DFT results

[BEEF-vdW on rescaled rev-vdW-DF2 geometries] Sn substituting for one Si atom at a depth of 1.5 Å in Si-terminated IrSi(011), axes b < a < c (remark: the same calculation in rev-vdW-DF2 missed its lab check on pure metals; metastable, as the impurity lies lower away from the site; reference state: a whole plane shifted sideways, so it may depend on the slab's size): E_segr from a like site at 4.5 Å depth to this site (negative if exothermic) = 0.11 eV